Calculated properties

| compound | symmetry | case | theory | result |
|---|---|---|---|---|
| tetragonal Bi3Ba7O2 | I4/mmm, #139 | - | r2SCAN | lattice parameter along the a axis 5.368 Å; c 29.58 Å; density ρ 6.312 g/cm³; mean nearest-neighbour distance 3.017 Å |
| Sr2Ni4Si3 | I-4m2 | - | r2SCAN | magnetic moment per atom 0.1 Bohr magnetons per atom |
| orthorhombic Al4Ag5 | Immm, #71 | (010)-plane biaxial strain: -1.2% | rMS-RPBEl | mean density of states in a window of roughly ±0.2 eV centred on EF 0.331 states/eV per atom |
| tetragonal CaSrB4C4 | I422, #97 | - | r2SCAN | V/N 11 Å3/atom |